O_{P} in zinc-blende GaP (charge state -1) was studied in DFT-r2SCAN, where its mean Bader charge on 2 P atoms at 3.8 Å from the defect centre equals -0.81 e, its mean Bader charge on 2 Ga atoms at 4.0 Å from the defect centre equals 0.79 e, its mean Bader charge on 3 P atoms at 4.1 Å from the defect centre equals -0.79 e, its Bader effective charge of an individual P atom at a distance of 4.6 Å from the defect center equals -0.81 e, its Bader effective charge of an individual P atom at a distance of 4.7 Å from the defect center equals -0.80 e and its mean Bader charge on 2 Ga atoms at 5.2 Å from the defect centre equals 0.79 e. Within ωB97X-D3(BJ), an intermediate in the gas-phase ligand-exchange reaction SiF4 + Al(CH3)2Cl → SiClF3 + Al(CH3)2F (on the singlet surface, new bonds made with the old ones still present) is found to have a relative entropy at 298 K and 1 bar (vs. separated reactants) of -160.5 J/(mol K) and a net Hirshfeld charge on the first reactant moiety of -0.20 e. the ionizing electron–W(CO)3(N2) collision producing W(CO)2(N2) + CO⁺ + 2e in the gas phase was studied in B2GP-PLYP-D3(BJ)//ωB97X-D3(BJ) (remark: not checked against measurements), where its 0 K thermochemical threshold energy equals 16.57 eV. Within HISS, Cr_{Si} in 4H-SiC (space group P6_3mc) (Si_k site, net magnetic moment 3 μB when the charge is -1 and 4 μB when it is -2) (remark: this method missed its lab check) is found to have an ε(-1/-2) − Ev of 3.22 eV and an Ec − ε(-1/-2) of 0.46 eV. Measurements on SiC (4H, P63mc) find a defect level below the conduction band of 0.18 eV (for Cr, double acceptor, (-/2-) charge transition, quasicubic site, 51Cr implanted, DLTS) and a defect level below the conduction band of 0.15 eV (for Cr, double acceptor, (-/2-) charge transition, hexagonal site, 51Cr implanted, DLTS).